First-principles data

Q: What does r2SCAN give for stannite Ag2ZnSiSe4?
A: The formation energy is -0.43 eV per atom.

Task: estimate the PET-OMat-S (machine-learned potential) result for Cs2CeBr6 (P-3m1).
Answer: formation energy -1.92 eV per atom

Q: What does MS2 give for tetragonal ordered Sr0.8Ba0.2S (I4/mmm)?
A: The formation energy is -2.30 eV per atom.

Task: estimate the HSE06 result for trigonal Hf3TaSe8 (P-3m1) (remark: doubtful: it includes the strain energy of another functional's geometry).
Answer: formation energy -1.35 eV per atom

Task: estimate the PBEsol result for tetragonal MgAu2SnS4 (I-42m).
Answer: formation energy -0.40 eV per atom

Task: estimate the HSE06 result for trigonal TlCdCrBr6 (P312) (remark: doubtful: it includes the strain energy of another functional's geometry).
Answer: formation energy -1.06 eV per atom

Q: What does PBEsol+D3 give for tetragonal ordered Mg0.5Hg0.5GeAs2 (I-4) (remark: doubtful: it includes the strain energy of another functional's geometry)?
A: The formation energy is -0.11 eV per atom.

Q: What does LDA give for hexagonal Ti4AlSnC2 (P-6m2)?
A: The formation energy is -0.80 eV per atom.

Q: What does PBEsol give for Y4Pt4GaSn (P4/mbm)?
A: The formation energy is -1.08 eV per atom.

Task: estimate the PET-OMAD-S+D3(BJ) (machine-learned potential) result for tetragonal MgS (P4_2/mnm).
Answer: formation energy -1.47 eV per atom
Experiment gives MgS (Fm-3m) a formation enthalpy of -346 kJ/mol, or -1.79 eV/atom (298.15 K).

Task: estimate the PBEsol result for orthorhombic ordered Mg0.25Hg0.75S0.25Te0.75 (Pmm2).
Answer: formation energy -0.36 eV per atom

Task: estimate the r2SCAN result for monoclinic FePO4 (C2) (remark: doubtful: it includes the strain energy of another functional's geometry).
Answer: formation energy -2.02 eV per atom
Experimentally, FePO4 (phase not stated) has a formation enthalpy of -299.6 kcal/mol (298 K).

Task: estimate the PET-MAD-S 1.6 (machine-learned potential) result for In5N2PAs2 (R3m).
Answer: formation energy -0.07 eV per atom

Task: estimate the r2SCAN result for cubic Ba2SrScO6 (Fm-3m).
Answer: formation energy -2.43 eV per atom

Task: estimate the rVV10 result for triclinic C12H12F12 (P-1).
Answer: formation energy -0.87 eV per atom

Q: What does PBEsol give for tetragonal ordered GeS0.2Se0.6Te0.2 (I4mm)?
A: The formation energy is -0.19 eV per atom.

Task: estimate the PBEsol result for hexagonal Zr4SnC2Se (P-6m2).
Answer: formation energy -1.11 eV per atom

Task: estimate the HSE06 result for Ca3Ta2O3Se4 (P63).
Answer: formation energy -2.09 eV per atom

Task: estimate the r2SCAN result for Mg2VTaN4 (P2/m) (remark: doubtful: it includes the strain energy of another functional's geometry).
Answer: formation energy -1.30 eV per atom

Q: What does PET-OMat-S (machine-learned potential) give for tetragonal MgNiGa (I4mm)?
A: The formation energy is -0.27 eV per atom.

Q: What does HSE06 give for tetragonal Pd4MnNi4 (I4/mmm) (remark: doubtful: it includes the strain energy of another functional's geometry)?
A: The formation energy is -0.30 eV per atom.

Task: estimate the MACE-MPA-0 (machine-learned potential) result for NdMgPO (R-3m).
Answer: formation energy -2.03 eV per atom

Q: What does optB88-vdW give for hexagonal LuTaN2 (P6_3/mmc)?
A: The formation energy is -1.93 eV per atom.

Task: estimate the vdW-DF2 result for orthorhombic Ca2CoCuN2 (Pmmm) (remark: doubtful: it includes the strain energy of another functional's geometry).
Answer: formation energy -0.75 eV per atom

Task: estimate the LDA result for orthorhombic Ti2NbB4 (Immm).
Answer: formation energy -0.96 eV per atom

Task: estimate the PET-OMat-S (machine-learned potential) result for rhombohedral BaZn2Si (R3m).
Answer: formation energy -0.18 eV per atom

Task: estimate the rev-vdW-DF2 result for trigonal GeGaPSe (P3m1).
Answer: formation energy -0.26 eV per atom

Task: estimate the SOGGA result for W2Mo2SeTe7 (Cm) (remark: doubtful: it includes the strain energy of another functional's geometry).
Answer: formation energy -0.24 eV per atom

Task: estimate the r2SCAN+D3(BJ) result for trigonal VPt2SSe5 (P3m1).
Answer: formation energy -0.58 eV per atom

Task: estimate the rev-vdW-DF2 result for monoclinic PdAl2F8 (C2/m).
Answer: formation energy -2.62 eV per atom

Q: What does PBEsol give for Sn3Hg3Se5Te (P3m1)?
A: The formation energy is -0.28 eV per atom.

Q: What does SevenNet-l3i5 (machine-learned potential) give for triclinic ordered PbSn0.5Si1.5C3 (P1)?
A: The formation energy is 0.75 eV per atom.